Calculated properties

Al4 Fe1 La1(0 0 1) (Pmma, no. 51), 13.8 Å slab
functional: DFT (PBEsol)
calculated band gap: 0.0 eV

Ga1 Sr1 Zn3 (I4mm, no. 107), neutral zinc monovacancy (5-fold site), 25-atom supercell
functional: hybrid DFT (HSE06)
density of states within about 0.4 eV of the Fermi level: 0.377 states/eV per atom

H1 I1 O1 Sr1 (P63mc, no. 186)
functional: DFT (PBEsol)
elastic constant C13: 16.29 GPa
elastic constant C33: 63.63 GPa
elastic constant C44: 7.96 GPa
Poisson's ratio (Hill average): 0.324
longitudinal speed of sound in a polycrystal: 3.436 km/s
transverse speed of sound in a polycrystal: 1.754 km/s

Ir4 Nb1 Sn7 (Fd-3m, no. 227), two solute atoms far from each other
functional: revTPSS
remark: doubtful: it includes the strain energy of another functional's geometry
interaction energy of the pair (negative for attraction): 0.291 eV

Mg1 Zn2 Zr1(1 1 0) (P4/mmm, no. 123), 8.7 Å slab
functional: DFT (LDA)
remark: doubtful: it includes the strain energy of another functional's geometry
surface energy: 1.6 J/m²

Cu1 Ti1 Zr2(1 1 0) (P4/mmm, no. 123), 8.7 Å slab
functional: PET-MAD-S 1.6 (machine-learned potential)
surface energy: 1.7 J/m²

C1 Sn1 Ti2 (C2/m, no. 12)
functional: DFT (r2SCAN)
volume: 15 Å³ per atom

Pd3 Sc2 Zr1(1 1 0) (P4/mmm, no. 123), 6.8 Å slab
functional: hybrid DFT (HSE06)
density of states within about 0.2 eV of the Fermi level: 0.473 states/eV per atom

Bi1 N1 O5 Sr1 (P1, no. 1), antimony substituting for bismuth, site fraction 1/4
functional: vdW-DF-cx
remark: doubtful: it includes the strain energy of another functional's geometry
substitution energy: -0.4 eV

Cu2 In2 S4 Se1 Zn1 (Cm, no. 8)
functional: hybrid DFT (HSE06)
remark: doubtful: it includes the strain energy of another functional's geometry
energy of mixing from Cu2ZnIn2Se5 and Cu2ZnIn2S5 in the Cm structure: 6.179 meV/atom

Ca1 Rb2 S1 Se3 Zn2 (Cm, no. 8)
functional: DFT (r2SCAN)
remark: doubtful
hole mass (harmonic mean over directions): 0.817 m_e

Cd2 Se1 Te1(1 1 0) (I-42d, no. 122), 6.7 Å slab
functional: HSEsol
calculated smallest direct gap: 2.176 eV